First-principles data

- amorphous InGaZnO4 of low density (5.24 g/cm³), Zn atom (bonded to 4 O; 3.68 Å from the defect) at an O vacancy (charge 0; the missing O was bonded to 1 In, 2 Ga and 1 Zn; nearest metals Zn at 1.7 Å, Ga at 1.8 Å, Ga at 1.9 Å, In at 2.5 Å and Zn at 3.7 Å): DFT (r2SCAN) (remark: not checked against measurements; a learned potential made the glass; with the core hole its sign may differ) initial-state ΔBE(Zn 1s) vs. the Zn mean in the defect-free film 0.10 eV, defect-induced initial-state shift in the Zn 1s binding energy of the same atom 0.17 eV